InGaPAs (P3m1), neutral In vacancy, 36-atom cell / DFT-PBE / mean outward shift of the defect site's first shell of neighbours: -0.226 Å / largest shift of a host atom: 0.263 Å
TaNb2C3 (P2/m), neutral Ta vacancy, 24-atom cell / DFT (r2SCAN) / mean outward shift of the defect site's first shell of neighbours: 0.060 Å / largest shift of a host atom: 0.099 Å
Ti2CGe MAX phase (P63/mmc), neutral Ti vacancy, 32-atom cell / DFT (r2SCAN) / mean outward shift of the defect site's first shell of neighbours: 0.087 Å / largest shift of a host atom: 0.088 Å
F<sub>6</sub>K<sub>2</sub>Ti (P-3, no. 147), neutral K vacancy defect, 27-atom simulation cell / DFT-PBE / mean outward shift of the defect site's first shell of neighbours: 0.063 Å / largest shift of a host atom: 0.256 Å
MoSi2-type AlAu2 (I4/mmm), neutral Al vacancy, 27-atom cell / DFT-PBE / mean outward shift of the defect site's first shell of neighbours: -0.061 Å / largest shift of a host atom: 0.089 Å
Ba<sub>3</sub>O<sub>9</sub>Sn<sub>2</sub>Zr (P-3m1, no. 164), neutral Sn vacancy defect, 45-atom simulation cell / DFT-PBEsol / mean outward shift of the defect site's first shell of neighbours: 0.118 Å / largest shift of a host atom: 0.222 Å
antiperovskite Ca<sub>3</sub>OSn, neutral Sn vacancy defect, 35-atom simulation cell / DFT-PBEsol / mean outward shift of the defect site's first shell of neighbours: 0.053 Å / largest shift of a host atom: 0.065 Å
CNTa<sub>2</sub> (P3m1, no. 156), neutral Ta vacancy defect (next to 3 C and 1 N), 36-atom simulation cell / DFT (r2SCAN) / mean outward shift of the defect site's first shell of neighbours: 0.198 Å / largest shift of a host atom: 0.642 Å
Co<sub>3</sub>GeNiSi<sub>3</sub> (R3, no. 146), neutral Ni vacancy defect, 32-atom simulation cell / DFT-PBEsol / mean outward shift of the defect site's first shell of neighbours: -0.042 Å / largest shift of a host atom: 0.114 Å
ordered Mg<sub>0.625</sub>Hg<sub>0.375</sub> (P6<sub>3</sub>/mcm, no. 193), neutral Mg vacancy defect (8-fold site), 32-atom simulation cell / DFT (r2SCAN) / mean outward shift of the defect site's first shell of neighbours: -0.088 Å / largest shift of a host atom: 0.160 Å
half-Heusler BiCoZr, neutral Co vacancy defect, 48-atom simulation cell / DFT-PBE / mean outward shift of the defect site's first shell of neighbours: -0.026 Å / largest shift of a host atom: 0.034 Å
NbReSi4 (C2/m), neutral Nb vacancy, 36-atom cell / DFT-PBE / mean outward shift of the defect site's first shell of neighbours: -0.063 Å / largest shift of a host atom: 0.087 Å
AsGa<sub>3</sub>PSb (Imm2, no. 44), neutral Sb vacancy defect, 30-atom simulation cell / DFT-PBEsol / mean outward shift of the defect site's first shell of neighbours: -0.522 Å / largest shift of a host atom: 0.652 Å
ordered Sn<sub>0.125</sub>Si<sub>0.875</sub> (P3m1, no. 156), neutral Si vacancy defect (site 3 of 7), 32-atom simulation cell / DFT-PBEsol / mean outward shift of the defect site's first shell of neighbours: -0.216 Å / largest shift of a host atom: 0.361 Å
Mo2S2SeTe (P3m1), neutral Mo-on-Te antisite, 24-atom cell / rVV10 / mean outward shift of the defect site's first shell of neighbours: -0.062 Å / largest shift of a host atom: 0.089 Å
HfS<sub>2</sub>Se<sub>2</sub>W (P3m1, no. 156), neutral Se vacancy defect (next to 3 Hf), 24-atom simulation cell / rVV10 / mean outward shift of the defect site's first shell of neighbours: 0.231 Å / largest shift of a host atom: 0.611 Å
ordered WGe<sub>0.5</sub>Si<sub>1.5</sub> (P2/m, no. 10), neutral Si antisite on the Ge site, 24-atom simulation cell / DFT (r2SCAN) / mean outward shift of the defect site's first shell of neighbours: -0.023 Å / largest shift of a host atom: 0.029 Å
Sr2FeCoO6 (Fm-3m), neutral Co-on-Fe antisite, 40-atom cell / DFT (LDA) / mean outward shift of the defect site's first shell of neighbours: 0.014 Å / largest shift of a host atom: 0.014 Å
C<sub>2</sub>NbTi (P4/mmm, no. 123), neutral Ti antisite on the Nb site, 32-atom simulation cell / DFT-PBEsol / mean outward shift of the defect site's first shell of neighbours: -0.022 Å / largest shift of a host atom: 0.024 Å
MoS<sub>2</sub>Te<sub>2</sub>W (P3m1, no. 156), neutral Mo vacancy defect, 24-atom simulation cell / PBE+D3(BJ) / mean outward shift of the defect site's first shell of neighbours: -0.061 Å / largest shift of a host atom: 0.141 Å
C<sub>3</sub>La<sub>2</sub> (I-43d, no. 220), neutral C vacancy defect, 40-atom simulation cell / DFT-PBE (remark: doubtful: the result may have an error that comes from the set-up or the analysis) / mean outward shift of the defect site's first shell of neighbours: -0.243 Å
bridgmanite (MgO<sub>3</sub>Si), neutral Mg vacancy defect, 40-atom simulation cell / DFT-PBEsol / mean outward shift of the defect site's first shell of neighbours: 0.071 Å / largest shift of a host atom: 0.128 Å
CoNiSi<sub>4</sub> (R-3m, no. 166), neutral Si vacancy defect (4-fold site), 24-atom simulation cell / DFT-PBE / mean outward shift of the defect site's first shell of neighbours: 0.022 Å / largest shift of a host atom: 0.071 Å
Nb<sub>2</sub>O<sub>8</sub>ScY (P2, no. 3), neutral Nb vacancy defect (4-fold site), 24-atom simulation cell / DFT-PBEsol / mean outward shift of the defect site's first shell of neighbours: 0.427 Å / largest shift of a host atom: 0.587 Å
HfGeSi4N8 (Pm), neutral Si vacancy (site 2 of 4), 42-atom cell / DFT-PBEsol / mean outward shift of the defect site's first shell of neighbours: 0.104 Å / largest shift of a host atom: 0.233 Å
B<sub>2</sub>MgSi<sub>2</sub> (P2<sub>1</sub>/c, no. 14), neutral Mg vacancy defect, 30-atom simulation cell / DFT (r2SCAN) / mean outward shift of the defect site's first shell of neighbours: -0.018 Å / largest shift of a host atom: 0.128 Å
2H-AlCuO<sub>2</sub> (P6<sub>3</sub>/mmc, no. 194), neutral Al vacancy defect, 32-atom simulation cell / DFT-PBEsol / mean outward shift of the defect site's first shell of neighbours: 0.134 Å / largest shift of a host atom: 0.135 Å
C11b NbSi<sub>2</sub>, neutral Nb vacancy defect, 27-atom simulation cell / DFT (LDA) / mean outward shift of the defect site's first shell of neighbours: 0.037 Å / largest shift of a host atom: 0.080 Å
Zr4Co4BiSb3 (P-43m), neutral Zr-on-Co antisite, 24-atom cell / DFT-PBE / mean outward shift of the defect site's first shell of neighbours: 0.145 Å / largest shift of a host atom: 0.189 Å
diamond-cubic Ge, neutral single vacancy, 32-atom simulation cell / DFT-PBE / mean outward shift of the defect site's first shell of neighbours: -0.208 Å / largest shift of a host atom: 0.208 Å
HfN<sub>4</sub>Nb<sub>2</sub>Ta (Pmm2, no. 25), neutral Hf vacancy defect, 32-atom simulation cell / DFT (LDA) / mean outward shift of the defect site's first shell of neighbours: 0.059 Å / largest shift of a host atom: 0.080 Å
W3MoS8 (P-6m2), neutral Mo-on-W antisite (site 2 of 2), 48-atom cell / r2SCAN+D3(BJ) / mean outward shift of the defect site's first shell of neighbours: 0.001 Å / largest shift of a host atom: 0.007 Å